formula & symmetry & system & method & remark & result \\
\hline
NiCl2 + SiH2 → Ni(SiH2Cl)Cl (insertion, gas phase) & - & - & ωB97M-V//ωB97X-D3(BJ) & this method missed its lab check on transition metals' reaction enthalpies; a species has a lower, rearranged form; the bond is only partly broken in the product & enthalpy of reaction at 298 K -214.7 kJ mol⁻¹; ΔrG(100 °C, 1 bar) -158.4 kJ mol⁻¹; ΔrG(200 °C, 1 bar) -143.4 kJ mol⁻¹; ΔrG(300 °C, 1 bar) -128.5 kJ mol⁻¹; ΔrG(400 °C, 1 bar) -113.7 kJ mol⁻¹ \\
amorphous GaZnO_x (Ga/Zn = 2/1) & - & O atom (bonded to 2 Ga and 1 Zn at 1.83 to 2.00 Å), quenched sample no. 1, free of defects & r2SCAN with semicore states & such values missed their lab check; a learned potential made the glass & NQCC C_Q for ¹⁷O 5.67 MHz \\
bond scission of adsorbed C2H5 that gives C2H4* and H* on molybdenum (111) & - & - & harmonic transition-state theory on r2SCAN+rVV10//rev-vdW-DF2 & the same calculation in rev-vdW-DF2 missed its lab check on barriers & log10 of the rate constant of the forward reaction in s⁻¹ at 200 °C 8.2; log10 of the rate constant of the forward reaction in s⁻¹ at 300 °C 9.0; log10 of the rate constant of the forward reaction in s⁻¹ at 400 °C 9.6; lg(k_rev/s⁻¹) at 300 °C, site-normalised, unit coverages 4.8 \\
peroxide center from intrinsic hole trapping (q = +2) in InGaZnO4 quenched to the amorphous state at 270 K/ps & - & on atoms within a few Å of an O site at the top of the valence band, originally bonded to Zn at 1.84 Å, Ga at 1.89 Å, Zn at 1.92 Å & DD-PBE0 & a learned potential made the glass; not checked against measurements, and a related check on crystals missed; a single hole may be bound too weakly; one site in one model & effective two-electron correlation energy (U_eff) -0.09 eV \\
the aqueous cleavage of the Si-F bond of SiH(SiH3)2-F (a cluster model of silicon after a halogen's etch) by water & - & 3 further explicit waters, in pure water, associative path & ωB97M-V/C-PCM//B3LYP-D4 & this method missed its lab check & maximum Gibbs energy rise from the reactants or any minimum to a later transition state at 25 °C 78.9 kJ mol⁻¹; log10 k (Eyring, per bond, k in s⁻¹, 25 °C, pure water) -1.0 \\
CH3CH2CH2 on Si-terminated TaSi2(10-12) & - & - & RPBE//rev-vdW-DF2 & the same calculation in rev-vdW-DF2 missed its lab check & formation energy w.r.t. CH4(g) + H2(g) 2.13 eV \\
C & Fd-3m & Gd on C's site, charge -1, no free-carrier scattering, 1e20 defects/cm³, 300 K, relaxation-time approximation & PBEsol (partly with r2SCAN force constants) + T-matrix and Boltzmann transport & the same calculation in r2SCAN missed its lab check on dopants that give free carriers; from a small supercell, whose images affect the defect strongly & vibrational frequency below which modes carry 50% of the phonon heat flux 13 THz; mean free path below which phonons carry 50% of the heat 100 nm \\
the gas-phase reaction GaCl2 → GaCl + Cl & - & - & PBE0-D3(BJ) & not checked against measurements & DH_298 (bond dissociation enthalpy) 205.9 kJ mol⁻¹; ΔS_rxn at 298 K and 1 bar 103 J/(mol K) \\
gas-phase reaction HfCp2(NEt2)2 → HfCp2(NEt2) + NEt2 & - & - & a collision-limit estimate on r2SCAN-D4//PBE0-D3(BJ) & not checked against measurements & log10 of an upper bound on the high-pressure rate constant in s⁻¹ at 200 °C -9.3; log10 of an upper bound on the high-pressure rate constant in s⁻¹ at 300 °C -4.0; log10 of an upper bound on the high-pressure rate constant in s⁻¹ at 400 °C -0.4 \\
freestanding HfO2 membrane with (010) faces and 3 cation layers, derived from the polar oIII polymorph (Pca2_1) & - & polar c axis, bare surfaces & HSE06 on r2SCAN+rVV10 geometries & not checked against measurements; it may have no barrier to the lower form; only metastable; the k-mesh can miss a band edge & ionization energy of the surface with the higher vacuum level 8.11 eV; ionization potential (IP) at the face with the lower vacuum level 7.90 eV; E_vac − E_CBM at the surface with the higher vacuum level 3.41 eV; EA (lower-vacuum-level face) 3.21 eV; calculated band-gap energy (counting any surface states) 4.70 eV \\
N2O on mono-Cl-terminated Si(100)-(2×1), both dimer atoms carrying one Cl each & - & coverage 0.85 per nm², reacted: split into N2 (unbound) and O (on Si), 1 N-O bond opened & HSE06-D3//r2SCAN+rVV10 & not checked against measurements; other products may be lower & reactive adsorption energy from the gas (negative if exothermic) -4.75 eV \\
an adlayer of atomic Ru on Al-terminated RuAl(100) & - & 1.07 nm² cell & optB88-vdW//rev-vdW-DF2 & not checked against measurements; at best metastable in rev-vdW-DF2 & average formation energy per adsorbate with respect to solid Ru, 22.3 adsorbates/nm² 0.52 eV \\
bare (111)-oriented copper surface & - & N atom (in N2; bonded to N) of reacted N2O (split into N2 (on Cu) and O (on Cu)), surface coverage 1.14 nm⁻² & r2SCAN ΔSCF on r2SCAN+rVV10 geometries & other products may be lower & EB(N 1s) (EF = 0, calibrated to one experimental line) 399.80 eV \\
AlN(0001), with NH2 on three in four of the top Al atoms and NH3 on the rest & - & reaction N-H* + Hf(NO3)4 → N-Hf(NO3)3* + HNO3, 1.00 nm² cell & rev-vdW-DF2//r2SCAN+rVV10 & r2SCAN+rVV10 missed its lab check on barriers; a higher saddle may lie on the way; the adsorbed molecule has a nearly broken bond; the polar slab has an unscreened field & activation barrier relative to the adsorbed state 1.72 eV \\
a-SiO2 slab with 4.1 surface OH per nm² & - & reaction O-H* + Si3H8 → O-SiH2(SiH3)* + SiH4, slab cell with a surface area of 1.45 nm² & rev-vdW-DF2//r2SCAN+rVV10 & not checked against measurements; one patch of a glass that a learned potential made; the slab has a lower form & adsorbed-product state energy with respect to the isolated reactants -1.19 eV; reaction energy from the separated reactants to the separated products -1.08 eV; E_des of the gaseous product 0.11 eV \\
the gas-phase dissociation SiCl2(NH2)2⁺ → SiCl2(NH2)⁺ + NH2 & - & - & ωB97M-V//ωB97X-D3(BJ) & not checked against measurements & 0 K dissociation energy 2.25 eV \\
short-circuited Al(001)/PbZr0.5Ti0.5O3(001)/Al(001) capacitor with a tetragonal P4mm film & - & 17 cation planes thick, ending in (Zr,Ti)O2, ordered alloy, fcc Al strained to fit the film, abrupt single-domain model, at the interface that the polarization points away from & r2SCAN+rVV10 & not checked against measurements & N_contacts/A for Ti(film)–Al(electrode) 12.6 per nm²; d_min(Ti_film–Al_electrode) 3.06 Å; mean contact distance d(Ti_film–Al_electrode) 3.06 Å \\
Ru (0001), bare & - & reaction Hf(OiPr)4 → C12H27HfO4* + H* (by C-H scission; Hf(OiPr)4 = tetraisopropoxohafnium) at a full inhibitor layer of butanethiol (bound by BuSH → C4H9S* + ½ H2; 5.7 per nm²), less one molecule per cell,, lateral cell area 1.57 nm², under 10 Pa of gas & transition-state theory on r2SCAN+rVV10 & not checked against measurements; an unconfirmed saddle; with estimated vibrations & activation energy for reaction out of the adsorbed state from the Arrhenius equation at 250 °C 0.95 eV; lg(A/s⁻¹) for the forward reaction of the adsorbed reactant, T = 250 °C 11.4; log10 of the forward rate constant from the adsorbed state (s⁻¹) at 250 °C 2.2; log10(k_−1/s⁻¹) for the reverse step at 250 °C 9.0; log10 of the reaction probability per surface collision at 250 °C -8.7 \\
α-Al2O3 & - & Li in an interstitial position, charge state +1, free-carrier scattering neglected, defect concentration 1 × 10²⁰ cm⁻³, T = 300 K, RTA & HSE06 (partly with r2SCAN force constants) + T-matrix and Boltzmann transport & the same calculation in r2SCAN missed its lab check on dopants that give free carriers; the defect's scattering is probably a little low & vibrational frequency below which modes carry 50% of the phonon heat flux 4.6 THz; mean free path below which phonons carry 50% of the heat 58 nm \\
O vacancy in amorphous In–Ga–O with a cation ratio In:Ga of 1:5 & - & structure 4, 180 atoms per cell & HISS & a learned potential made the glass; not checked against measurements; corrected for the glass's own relaxation & effective long-range hopping barrier with the deepest site as energy zero, charge +2 1.51 eV \\
amorphous Si3N4 with 4.3 NH2 and 4.3 NH per nm², carrying the product of Mo(PhEt)2 → Mo(PhEt)* + PhEt & - & reaction Mo(PhEt)* + H2 → Mo(H2)* + PhEt (with further changes of bonds, with the co-reactant's H-H bond parted), 1.16 nm² cell & optB88-vdW//r2SCAN+rVV10 & not checked against measurements; its edge-sharing tetrahedra may be unusually reactive; one patch of a glass that a learned potential made; other bonds change too; the precursor's own reaction is doubtful; the slab has a lower form & adsorbed-product state energy with respect to the isolated reactants 0.14 eV; reaction energy from the separated reactants to the separated products 0.79 eV; E_des of the gaseous product 0.66 eV \\
hydrogenated amorphous silicon nitride (a-SiN:H, 20 at.% H, Si44N62H26 supercell) & - & reaction Si-H + CH3OH → Si-OCH3 + H2 of one molecule with one Si-H bond, at one 1.49 Å bond picked for a low product, with the attacked Si bonded to 1 H and 3 N, and the leaving H to 1 Si, before the molecule comes & r2SCAN+rVV10 & the glass is a bond-switching model & partial charge of the attacked silicon from Bader analysis 2.99 e; QTAIM charge of the leaving H atom -0.68 e \\
the gas-phase dissociative electron attachment e⁻ + SiOClBr → SiOBr⁻ + Cl & - & - & r2SCAN-D4//ωB97X-D3(BJ) & not checked against measurements & 0 K thermochemical limit for the reaction 1.15 eV \\
gaseous AlH2Ph⁻ & - & doublet, anion of: dihydrido(phenyl)aluminium & ωB97X-D3(BJ) & - & zero-point vibrational energy (ZPVE) 2.782 eV \\